DFT results

## gas-phase reaction LaCl3(PMe3) → LaCl3 + PMe3
PBE0-D3(BJ) results
d(La-P) to the leaving ligand in the reactant: 2.980 Å
total Wiberg-Mayer bond order to the dissociating ligand: 0.57
inverse compliance constant of the breaking bond: 67 N/m
q_Bader(LG), reactant (LG = leaving group): 0.16 e
vertical electronic dissociation energy (unrelaxed fragments): 142 kJ/mol